DFT results

KSiBO4 (Cm)
functional: DD-r²SCANH
excess of the smallest direct bandgap over the fundamental bandgap at the DD-r2SCANH level: 0.07 eV

Ce1 Pt1 Si1 (P63/mmc, No. 194)
functional: r2SCAN meta-GGA
maximum local moment m_max: 0.82 μ_B
volume magnetization μ0M: 0.00 T
abs(P(EF)): 0.0 %
magnetic energy difference ΔE = E_other − EFM (lowest-energy other order): -13 meV per magnetic atom

Cl4 Cs1 Mo1 (Cmcm, No. 63)
functional: r²SCAN+U+rVV10
volume per atom: 31.3 A^3/atom

B2 GdZn
functional: r2SCAN meta-GGA
G-modulus: 32 GPa
elastic modulus (E): 82 GPa

VW2C3 (R-3m)
functional: r2SCAN meta-GGA
maximum local moment m_max: 0.64 μ_B
volume magnetization μ0M: 0.00 T
abs(P(EF)): 0.0 %
magnetic energy difference ΔE = E_other − EFM (lowest-energy other order): 0.0 meV per magnetic atom

Ta3Ni6Si2 (Im-3m)
functional: r2SCAN meta-GGA
remark: the magnetic order is undecided
magnetization M: 0.14 Bohr magnetons per atom

Fe1 N2 U2 (I4/mmm, No. 139)
functional: r2SCAN meta-GGA
magnetization M: 0.59 Bohr magnetons per atom

thallous arsenate (Tl3AsO4) (P-43m, No. 215)
functional: r2SCAN meta-GGA
calculated band gap: 0.00 eV

Cs2PtH2 (P63/mmc)
functional: HSEsol
volume per atom: 24.8 A^3/atom

Cu1 K1 O1 (Cmcm, No. 63)
functional: GGA-PBE
density: 2.94 g/cm3
formation energy ΔEcp relative to the most competing phases: 8 meV/atom
cohesion energy: 3.48 eV atom⁻¹
measured: Cu1 K1 O1 (KAgO type, I-4m2): density 3.32 g/cm³ (X-ray density)

Mo2 O6 Ti1 V1 (R3, No. 146)
functional: r²SCAN+U+rVV10
magnetic energy difference ΔE = E_other − EFM (lowest-energy other order): -214 meV per magnetic atom

As1 Cu1 Rb2 (Cmcm, No. 63)
functional: GGA-PBE
density: 3.97 g/cm3
formation energy ΔEcp relative to the most competing phases: -20 meV/atom
cohesion energy: 2.32 eV atom⁻¹

Ba2 O6 Po1 Sn1 (R-3, No. 148)
functional: r²SCANh
calculated smallest direct gap: 3.80 eV
density: 7.53 g/cm3
formation energy ΔEcp relative to the most competing phases: 6 meV/atom

Be3 F9 K1 Mg1 (P-6c2, No. 188)
functional: r²SCAN0
magnetization M: 0.00 Bohr magnetons per atom

Rb2Cu2ZrS4 (C2/m)
functional: r2SCAN meta-GGA
magnetization M: 0.00 Bohr magnetons per atom

Ag1 C4 Li1 Mg1 (P2/c, No. 13)
functional: r2SCAN meta-GGA
formation energy per atom: 0.42 eV atom⁻¹